## RuRhAs2 [#31]
anisotropic Eliashberg theory in r²SCAN results
anisotropic Migdal–Eliashberg critical temperature Tc calculated with r²SCAN: 1.2 K